DFT results

Crystal; Symmetry; Theory; Heat of formation [eV per atom]
NaLiTe2 (sodium lithium telluride); P63/mmc; DFT (PBE); -0.67